| compound | symmetry | case | theory | remark | result |
|---|---|---|---|---|---|
| periclase (MgO) | - | point defect $\mathrm{N_{i}}$, in the lowest form on its migration path | DFT-HSE06 | a rival form or path lies close; not checked against measurements | relaxation volume (charge -1, Fermi level at the valence band top) 17.9 Å³; relaxation volume (charge -1, Fermi level at the conduction band bottom) 7.6 Å³ |
| bare RuAl (110) substrate | - | C atom (bonded to H and 2 C, and to Ru of the surface) of intact adsorbed hexafluoroacetylacetone (enol), coverage 1.00 per nm² | RPBE ΔSCF on r2SCAN+rVV10 geometries | its lab check passed, but had no case like this | core-level C 1s binding energy (from the Fermi level, calibrated to one measured line) 284.25 eV |
| the gas-phase dissociation TaF3(NH2)⁺ → TaF2(NH2) + F⁺ | - | - | ωB97M-V//ωB97X-D3(BJ) | not checked against measurements | dissociation energy at 0 K 16.36 eV |
| a-InGaZnO (In:Ga:Zn = 2:1:2) | - | Zn atom (bonded to 4 O at 1.94 to 2.01 Å), defect-free, quenched sample 3 | r2SCAN with semicore states | such values missed their lab check; a learned potential made the glass; the sign means little, as η is near 1 | quadrupole coupling C_Q of ⁶⁷Zn 10.3 MHz |
| one Ca atom on free-standing monolayer 1H-WS2 with two neighbouring empty S columns | - | - | rev-vdW-DF2 on r2SCAN+rVV10 geometries | not checked against measurements; assumes that the spin changes freely | barrier to pass through the sheet from where it lands 4.39 eV |
| gaseous GeMeCl2 | - | name: dichloro(methyl)germanium | ωB97M-V//ωB97X-D3(BJ) | - | Ge 4p share of the extra electron's orbital in the relaxed anion 34 %; Ge 4s share of the extra electron's orbital in the relaxed anion 23 %; Cl 3p share of the extra electron's orbital in the relaxed anion 21 %; C 2p share of the extra electron's orbital in the relaxed anion 14 %; root-mean-square radius of the extra electron's orbital in the relaxed anion 2.0 Å |
| gas-phase dissociation Ru(allyl)I(CO)⁺ → Ru(allyl)I⁺ + CO | - | - | ωB97M-V//ωB97X-D3(BJ) | not checked against measurements; far from the other functionals; a ground state's spin is unsure | dissociation energy at 0 K 1.63 eV |
| sulfur on the Sc sublattice at the Σ5 (210)[001] symmetric tilt grain boundary in L1₂-ordered Al$_{3}$Sc | - | 0.89 solute atoms per nm² | LAK + Landauer transport | the same calculation in r2SCAN missed its lab check on pure metals' clean boundaries; may not be converged | specific resistance added to the clean boundary's 0.4 fΩ m²; specific resistance 1.96 fΩ m²; mean electron reflection probability 53.0 %; Landauer conductance per area 0.2701 ×10¹⁵ S/m² |
| gas-phase reaction Ge(NiPr2)4 → GeH(NiPr2)3 + iPrN=CMe2 | - | - | transition-state theory on r2SCAN-D4//PBE0-D3(BJ) | not checked against measurements | log10 of the high-pressure rate constant in s⁻¹ (200 °C) -13.2; log10 of the high-pressure rate constant in s⁻¹ (300 °C) -8.6; log10 of the high-pressure rate constant in s⁻¹ (400 °C) -5.3 |
| V3Si | Pm-3n | randomly placed Si vacancies, 6.2 per 100 lattice sites, or 25% of the Si sites | DFT-PBEsol | many defects may have changed form on relaxing | root-mean-square displacement of the atoms from their lattice sites 0.50 Å; largest principal strain against the perfect crystal at equal volume (in any cell, uncertain by up to 2 points) 1.6 % |
| amorphous Si3N4 with 4.3 NH2 and 4.3 NH per nm² | - | reaction NH2* + PhSH → SPh* + NH3 (PhSH = benzenethiol), 1.16 nm² cell, gas at 10 Pa | transition-state theory on r2SCAN+rVV10 | this method missed its lab check on sticking probabilities; a lower path may exist; its edge-sharing tetrahedra may be unusually reactive; one patch of a glass that a learned potential made; the slab has a lower form | Arrhenius activation energy of the reaction from the adsorbed state (250 °C) 1.06 eV; log10 of the prefactor of the reaction from the adsorbed state in s⁻¹ (250 °C) 12.1; log10 of the rate constant of the reaction from the adsorbed state in s⁻¹ (250 °C) 1.8; log10 of the reverse rate constant in s⁻¹ (250 °C) 6.2; log10 of the reaction probability per collision (250 °C) -8.5 |
| Si(100)-(2×1):H with one H bonded to each Si of every dimer | - | band of the symmetric Hf-Cl stretch of Cl bonded to Hf (one mode per cell) at the reacting site after the step Si-H* + HfCl4 → Si-HfCl3* + HCl, 1.2 nm² cell | DFT-PBEsol | the product may have lower forms | harmonic wavenumber 374 cm-1 |
| polar orthorhombic (Pca21) ZrO2 with Ga on 6.25% of the cation sites and compensating vacancies on 1.56% of the O sites | - | (001) film at -2% biaxial strain, one quasi-random Zr30Ga2O63 cell, single domain, axis 1 the long one and 3 along the polarization as counted from fluorite | r2SCAN+rVV10 | - | clamped-ion elastic constant C33 452 GPa |
| vacuum-separated Hf$_{0.5}$Zr$_{0.5}$O$_{2}$ (111) slab containing 4 cation planes and constructed from the non-centrosymmetric orthorhombic structure (space group Pca2_1) | - | polar axis c, Hf and Zr in alternate planes, with 1 × (OH⁻ added on the positive face and H⁺ added on the negative face) per 45 Å² cell | r2SCAN+rVV10 | not checked against measurements | change from the bulk in the spacing between cation layers 1 and 2 (counted from the polarization's positive face) 0.4 %; change from the bulk in the spacing between cation layers 2 and 3 (counted from the polarization's positive face) -0.1 %; change from the bulk in the spacing between cation layers 3 and 4 (counted from the polarization's positive face) -0.4 % |
| near-interfacial V_Si center in a Si$_{3}$N$_{4}$-on-Si(001) stack | - | 9.3 Å into the Si from interface 2, at a site bonded to 4 Si | DFT-HSE06 | one site in one model; a nearby site is lower; a lower state of another sort isn't counted; this method missed its lab check | vertical level above valence band of Si (charge +1 to 0) 0.36 eV; relaxation energy after the vertical transition (charge +1 to 0) 0.23 eV; mass-weighted displacement ΔQ between the charge states (+1/0) 6.5 amu^½ Å |
| TiAl3 | I4/mmm | Mn on Ti's site, rich limits set by the pure elements or spontaneous vacancies, ignoring other compounds | RPBE on r2SCAN geometries | not checked against measurements | solution energy (Ti-rich, Mn from bulk Mn) 0.98 eV; solution energy (Al-rich, Mn from bulk Mn) -0.57 eV |